First-principles data

monoclinic ZrO2 (P21/c), Ge on Zr's site next to Ge on Zr's site, charge -1, spin 1/2, about C1 symmetry, nucleus: Zr with 7 O at 2.05 to 2.27 Å, 3.64 Å from the atom with the most spin; HSE06 hybrid DFT (remark: this charge is never the stable one); ⁹¹Zr quadrupole coupling constant C_Q -20.3 MHz; EFG asymmetry parameter η 0.61; Voronoi atomic spin population ρ 0.009 electrons; s-orbital spin population in the atom's PAW sphere 0.002 electrons; p contribution to the site's PAW-sphere spin magnetisation 0.001 electrons; atomic d spin population ρ_d (PAW sphere) 0.007 electrons